We ran HSE06-D3(BJ)//r2SCAN+rVV10 on the reaction [C6H6N]* + GaMe3 → Me* + [C6H6N]GaMe2 (GaMe3 = trimethylgallium) at a full inhibitor layer of aniline (bound by aniline + OH* → C6H6N* + H2O; 4.2 per nm²) on amorphous HfO2 surface with an OH density of 6.7 nm⁻² (1.19 nm² supercell) (remark: not checked against measurements; from a constrained structure, not a true saddle; one patch of a glass that a learned potential made) and found that its ETS − E(separated reactants) is 1.18 eV and its activation barrier from the adsorbed state is 1.76 eV. When the reaction HfCp2Me2 → Hf(C5H5)2Me* + Me* (HfCp2Me2 = bis(cyclopentadienyl)dimethylhafnium) at a full inhibitor layer of aniline (bound by aniline → C6H6N* + ½ H2; 2.7 per nm²), less one molecule per cell, on bare W(110) surface (1.48 nm² supercell) is calculated with optB88-vdW//r2SCAN+rVV10 (remark: not checked against measurements; a lower path may exist), the ETS − E(separated reactants) is -0.05 eV and the activation barrier from the adsorbed state is 1.09 eV. We ran rev-vdW-DF2//r2SCAN+rVV10 on the reaction O-H* + HfCl4 → O-HfCl3* + HCl at a full inhibitor layer of octylphosphonic acid (bound by OctPO3H2 + OH* → PC8H18O3* + H2O; 4.1 per nm²), less one molecule per cell, on amorphous SiO2 surface with an OH density of 4.1 nm⁻² (1.45 nm² supercell) (remark: not checked against measurements; one patch of a glass that a learned potential made; the reference layer relaxed to a lower form; the slab has a lower form; the top may be a constrained point on the way into the layer) and found that its ETS − E(separated reactants) is -0.18 eV and its transition-state destabilization by the inhibitor (positive if raised), inhibited minus uninhibited surface at their respective best sites is 0.29 eV. When the reaction Ru(tmm)(CO)3 → Ru(tmm)(CO)2* + CO* (Ru(tmm)(CO)3 = tricarbonyl(trimethylenemethane)ruthenium) at a full inhibitor layer of imidazole (bound by imidazole → C3H3N2* + ½ H2; 4.4 per nm²), less one molecule per cell, on bare Ru(0001) (1.57 nm² cell) is calculated with r2SCAN+rVV10 (remark: not checked against measurements; the inhibitors move aside, over an unknown barrier; the top may be a constrained point on the way into the layer), the ETS − E(separated reactants) is 0.49 eV and the transition-state destabilization by the inhibitor (positive if raised), inhibited minus uninhibited surface at their respective best sites is 4.43 eV. When the reaction MoO2Cl2 → MoO2Cl* + Cl* at a full inhibitor layer of p-toluidine (bound by toluidine → C7H8N* + ½ H2; 5.6 per nm²) on bare TiN(100) (1.78 nm² cell) is calculated with rev-vdW-DF2//r2SCAN+rVV10 (remark: not checked against measurements; from a constrained structure, not a true saddle; the inhibitors move aside, over an unknown barrier), the ETS − E(separated reactants) is 3.85 eV, the activation barrier from the adsorbed state is 4.28 eV and the transition-state destabilization by the inhibitor (positive if raised), inhibited minus uninhibited surface at their respective best sites is 7.10 eV. When the reaction [C4H9S]* + Ru(acac)2(CO)2 → acac* + [C4H9S]Ru(acac)(CO)2 (Ru(acac)2(CO)2 = bis(acetylacetonato)dicarbonylruthenium) at a full inhibitor layer of butanethiol (bound by BuSH → C4H9S* + ½ H2; 6.1 per nm²) on bare Cu(111) (1.48 nm² cell) is calculated with optB88-vdW//r2SCAN+rVV10 (remark: not checked against measurements; a structure isn't fully relaxed; a surface atom is drawn up, over an unknown barrier; an inhibitor lifts off the surface, over an unknown barrier; from a constrained structure, not a true saddle), the ETS − E(separated reactants) is 3.24 eV and the activation barrier from the adsorbed state is 3.87 eV. We ran r2SCAN+rVV10 on the reaction MoF6 → MoF4* + F* + F* at a full inhibitor layer of butylphosphonic acid (bound by BuPO3H2 → PC4H10O3* + ½ H2; 5.9 per nm²) on bare Mo(110) surface (1.54 nm² supercell) (remark: not checked against measurements; a higher saddle may lie on the way; an inhibitor lifts off the surface, over an unknown barrier; from a constrained structure, not a true saddle; includes a rearrangement of the surface; the inhibitors move aside, over an unknown barrier; the top may be a constrained point on the way into the layer) and found that its ETS − E(separated reactants) is 1.02 eV.